monoclinic SrSnI$_{4}$ [C2/m] by r²SCAN+rVV10 → density 4.60 g/cm³, energy above competing phases 10 meV/atom, cohesive energy 3.09 eV/atom
tetragonal Ba$_{2}$Co$_{2}$O$_{5}$ [I4/mmm] by r2SCAN → density 6.31 g/cm³, cohesive energy 5.02 eV/atom, states at Fermi level 0.303 per eV per atom
rhombohedral Mn$_{2}$Ni$_{4}$InSn [R$\bar{3}$m] by PBE → density 8.63 g/cm³, energy above competing phases 71 meV/atom, cohesive energy 4.15 eV/atom, states at Fermi level 0.58 per eV per atom
tetragonal AgHg$_{2}$GaSe$_{4}$ [I$\bar{4}$2m] by r²SCAN+rVV10 → density 6.96 g/cm³, energy above competing phases 14 meV/atom, cohesive energy 2.68 eV/atom
orthorhombic La$_{3}$Ir$_{4}$Si$_{3}$ [Cmcm] by PBE → density 10.17 g/cm³, energy above competing phases 53 meV/atom, cohesive energy 6.50 eV/atom, states at Fermi level 0.65 per eV per atom
triclinic PdSCl$_{2}$ [P$\bar{1}$] by r²SCAN+rVV10 → density 3.91 g/cm³, energy above competing phases 14 meV/atom, cohesive energy 3.07 eV/atom
monoclinic LiMnO$_{2}$ [Cm] by r²SCAN+U+rVV10 → density 3.93 g/cm³ [observed: LiMnO2 (orthorhombic, Pmmn): density 4.2 g/cm³]
monoclinic RbBaTaSe$_{4}$ [P2$_{1}$/m] by PBE → density 4.68 g/cm³, energy above competing phases -126 meV/atom, cohesive energy 4.38 eV/atom
orthorhombic Na$_{2}$S$_{2}$O$_{6}$ [Fdd2] by r2SCAN → density 2.00 g/cm³, energy above competing phases 112 meV/atom, cohesive energy 4.14 eV/atom
trigonal K$_{2}$Ni$_{3}$F$_{9}$ [P$\bar{3}$m1] by r²SCAN+U → density 3.90 g/cm³, states at Fermi level 0.136 per eV per atom
ZrPtBe [Pnma] by r2SCAN → density 10.82 g/cm³, energy above competing phases -13 meV/atom, cohesive energy 5.97 eV/atom, states at Fermi level 0.52 per eV per atom
tetragonal BaIr$_{2}$P$_{2}$ [I4/mmm] by PBE → density 9.60 g/cm³, energy above competing phases -65 meV/atom, cohesive energy 5.57 eV/atom, states at Fermi level 0.53 per eV per atom
tetragonal CuZn$_{2}$GaSe$_{4}$ [I$\bar{4}$] by r2SCAN → density 5.40 g/cm³, energy above competing phases 7 meV/atom, cohesive energy 3.18 eV/atom
monoclinic SnSbAsTe [P2$_{1}$/m] by optB86b-vdW → density 6.51 g/cm³, states at Fermi level 0.09 per eV per atom
Hf3AuN [Pm-3m] by PBE → density 14.45 g/cm³, energy above competing phases 33 meV/atom, cohesive energy 6.42 eV/atom, states at Fermi level 0.51 per eV per atom
Mn2V4O13 [C2/m] by r²SCAN+U → density 3.76 g/cm³, energy above competing phases 30 meV/atom
triclinic NaV$_{2}$O$_{3}$ [P1] by r²SCAN+U → density 4.59 g/cm³
TlSrBr3 [Pnma] by r2SCAN → density 4.80 g/cm³, energy above competing phases 20 meV/atom, cohesive energy 3.41 eV/atom
hexagonal SrIr$_{3}$GaSi [P$\bar{6}$m2] by r2SCAN → density 12.21 g/cm³, energy above competing phases 5 meV/atom, cohesive energy 5.80 eV/atom, states at Fermi level 0.47 per eV per atom
tetragonal RbMnAs [P4/nmm] by r2SCAN → density 4.44 g/cm³, energy above competing phases -137 meV/atom, cohesive energy 2.94 eV/atom
rhombohedral Ba$_{2}$Pd$_{15}$Ag$_{2}$ [R$\bar{3}$m] by r2SCAN → density 10.18 g/cm³, energy above competing phases 11 meV/atom, cohesive energy 3.99 eV/atom, states at Fermi level 0.99 per eV per atom
MnSb2F12 [P-1] by PBE → density 3.44 g/cm³, energy above competing phases 8 meV/atom, cohesive energy 3.82 eV/atom
trigonal Sr$_{2}$MgH$_{6}$ [P$\bar{3}$m1], non-spin-polarized by r2SCAN → density 3.15 g/cm³, cohesive energy 2.69 eV/atom
alpha-SnS [Pnma] by PBE → density 4.88 g/cm³, energy above competing phases -116 meV/atom, cohesive energy 3.57 eV/atom [observed: density 5.2 g/cm³ (herzenbergite, from X-ray cell), cohesive energy 682 kJ/mol (heats of formation)]